First-principles data

the L12 NbRu₃ (311) surface (t_film = 3.5 Å) was studied in DFT (LDA), where its work function φ equals 4.17 eV. Within hybrid DFT (HSE06), the monoclinic barium calcium iron nitride BaCaFeN₂ (010) surface (space group C2/m) (t_film = 9.9 Å) (remark: not the ground state) is found to have a work function φ of 2.79 eV. A (101) slab of tetragonal InBi intermetallic (space group P4/nmm) (t_film = 6.9 Å) was studied in vdW-DF3-opt1, where its work function φ equals 4.17 eV. The (010) surface of TiCo6Al5 (space group Cmmm) (18.1 Å film) was studied in SOGGA, where its work function φ equals 4.92 eV.